Crystal & System & Theory & Remark & Result \\
\hline
H-saturated Si(100)-(2×1) dimer surface, one H per dimer atom & reaction Si-H* + B2H6 → Si-B2H5* + H2 (ligand exchange on a hydrogen-ended surface), A = 1.18 nm² per surface cell & ωB97M-V//r2SCAN+rVV10 with a CCSD(T) cluster correction & not checked against measurements; other bonds change too & reaction energy with both reactants and products at infinite separation -0.01 eV; reaction energy excluding product desorption (separated reactants to adsorbed products) -0.07 eV; desorption energy of the gaseous product 0.05 eV \\
reaction MoHCp(CO)3* + O* → MoH(CO)3* + cyclo[CH(O)CHCHCHCH]* on Mo(110) & - & optB88-vdW//rev-vdW-DF2 & this method puts whole depositions too far uphill & energy of reaction with all species adsorbed separately 1.57 eV \\
amorphous HfO$_2$ surface with an OH density of 6.7 nm⁻² & reaction O-H* + Hf(MeCp)2Me2 → O-Hf(MeCp)Me2* + MeCpH (Hf(MeCp)2Me2 = dimethylbis(methylcyclopentadienyl)hafnium) at a full inhibitor layer of butanethiol (bound by BuSH + OH* → C4H9S* + H2O; 3.3 per nm²), less one molecule per cell,, A = 1.19 nm² per cell & HSE06-D3(BJ)//r2SCAN+rVV10 & not checked against measurements; one patch of a glass that a learned potential made; the separated products may be too high & reaction energy to the fully separated products, referenced to the separated reactants -0.53 eV \\
SiH$_2$F* → SiH$_2$* + F* on Ir(211) & - & RPBE//rev-vdW-DF2 & not checked against measurements; a pose with a barely broken bond is lower & energy of reaction with all species adsorbed separately 0.35 eV \\
bare Ru(0001) & reaction AlMe2(OiPr) → AlMe(OiPr)* + Me* (AlMe2(OiPr) = isopropoxodimethylaluminium) at a full inhibitor layer of butanethiol (bound by BuSH → C4H9S* + ½ H2; 5.7 per nm²), 1.57 nm² cell & optB88-vdW//r2SCAN+rVV10 & not checked against measurements; the inhibitors move aside, over an unknown barrier & ΔE, separated reactants → adsorbed products 1.62 eV \\
amorphous SiO$_2$ surface with an OH density of 4.1 nm⁻² & reaction O-H* + HfCp(NMe2)3 → O-Hf(C5H5)(NMe2)2* + HNMe2 (HfCp(NMe2)3 = (cyclopentadienyl)tris(dimethylamido)hafnium) at a full inhibitor layer of butyltrihydroxysilane (bound by Si(nBu)(OH)3 + H* → SiC4H11O2* + H2O; 2.8 per nm²), A = 1.45 nm² per cell & HSE06-D3(BJ)//r2SCAN+rVV10 & not checked against measurements; one patch of a glass that a learned potential made; the separated products may be too high; the slab has a lower form & reaction energy to the fully separated products, referenced to the separated reactants -0.20 eV \\
the reaction RhCl(CO)* → Rh(CO)* + Cl* on Rh(211) & - & r2SCAN+rVV10//rev-vdW-DF2 & this method puts whole depositions too far uphill; the slab's lower magnetic state isn't used & energy of reaction with all species adsorbed separately -0.11 eV \\
the reaction CH3CH(CH3)NC(CH3)NC(CH2)CH2* → CH3CH(CH2)NC(CH3)NC(CH2)CH2* + H* on Cu(111) & - & RPBE//rev-vdW-DF2 & not checked against measurements & energy of reaction with all species adsorbed separately 0.87 eV \\